Calculated properties

Compound & Symmetry & Case & Method & Remark & Result \\
\hline
Be3ScN3 & #194 & - & hybrid DFT (HSE06) & - & computed VBM–CBM gap 2.45 eV \\
SrGe4O9 & #150 & - & hybrid DFT (HSE06) & - & computed direct band gap 5.16 eV \\
V3WO8 & Cmmm & - & DFT (r2SCAN) & - & D_calc 6.26 g/cm^3; E_hull (compound itself excluded from the hull) -10 meV per atom; cohesive energy (E_coh) 6.30 eV per atom; D(E_F) 0.08 per eV per atom \\
Ag2PbMgS4(1 1 2) surface & #82 & - & r2SCAN+rVV10 & - & γ_surf 0.53 J/m2 \\
MnIn31As31Se & Cm & - & r2SCAN+rVV10 & - & D_calc 5.56 g/cm^3; E_hull (compound itself excluded from the hull) 12 meV per atom; cohesive energy (E_coh) 3.23 eV per atom; D(E_F) 0.00 per eV per atom \\
HfTa2O7 & #15 & - & DFT (r2SCAN) & - & computed VBM–CBM gap 3.84 eV \\
Cu3O2(O2) & #2 & - & r2SCAN+U+rVV10 & - & maximum local moment m_max 0.65 μ_B; magnetisation μ_0M 0.00 T \\
BaCaNI & R3m & - & DFT (r2SCAN) & - & computed direct band gap 2.19 eV \\
Pb15NiS32 & P1 & no spin & hybrid DFT (HSE06) & - & D_calc 6.09 g/cm^3 \\
Ba6Ti3Te2O18(1 0 1) surface & #44 & - & DFT (r2SCAN) & may be polar & γ_surf 0.93 J/m2 \\
Y3Ir & #62 & - & r2SCAN, harmonic & - & softest optical mode frequency at the Γ point (r2SCAN, negative for an unstable mode) -23 cm^-1; highest Γ-point phonon frequency without LO-TO splitting (r2SCAN) 191 cm^-1; minimum r2SCAN phonon frequency at cell-doubling zone-boundary points (negative if imaginary) 11 cm^-1; softest unstable phonon frequency calculated with the r2SCAN functional (negative, or 0 if there is none) -23 cm^-1; r²SCAN maximum phonon frequency ω_max 193 cm^-1 \\
TaIr7 & #123 & - & DFT (r2SCAN) & - & shear modulus G 217 GPa; modulus of elasticity 542 GPa \\